First-principles data

Sc5Sb4S(100) in I4/mmm, tetragonal, 8.1 Å film; HSE03; computed electronic band gap 0.00 eV
RhNi3Si2(010) in Pmc21, orthorhombic, 20.7 Å film; HISS; computed electronic band gap 0.00 eV
La2PbI2 in R-3m, rhombohedral, 2D form, 1 layer; HSE06+D3; computed electronic band gap 0.62 eV
Ti2Pd2InBi(110) in I-42d, tetragonal, 6.6 Å film; PBEsol; computed electronic band gap 0.00 eV